Calculated properties

## the aqueous cleavage of the W-O bond of WO2(OH)-OWO2OH (a cluster model of WO3) by acid hydrolysis with H3O⁺, no further explicit waters, etchant at 1 mol/L, hydrolysis
r²SCAN-D4/SMD//B3LYP-D4 results
remark: this method missed its lab check; rough, as its top isn't a saddle; the metal has fewer neighbors than in many solids, so may react far more easily than its film; the metal may hold too few waters; with so few waters the barrier may be far off; ωB97M-V's barriers on metals are below measured ones; forms with a further bridge, which can be much lower, were left out
Gibbs free energy barrier at 25 °C (largest rise from the reactants or any preceding minimum): 36.5 kJ mol⁻¹
log10 of the Eyring rate constant per bond (s⁻¹) at 25 °C and 1 M etchant: 6.4

## gas-phase protolysis NiCp2 + CH3CH2OH → Ni(CH3CH2O)Cp + CpH
r²SCAN-D4//ωB97X-D3(BJ) results
remark: the same calculation in ωB97M-V missed its lab check on activation energies; the saddle lies below the separated products
Δ‡H at 298 K (triplet PES, referenced to separated reactants): 77.7 kJ mol⁻¹